DFT results

Q: What does DFT-PBEsol give for AuCuF6 [R-3] (remark: without LO-TO splitting)?
A: The highest optical phonon frequency at Γ is 554 1/cm.

Task: estimate the MACE-MPA-0 (machine-learned potential) result for Mg2FeGa3 [P6_3/mmc] (remark: without LO-TO splitting).
Answer: highest optical phonon frequency at Γ 258 1/cm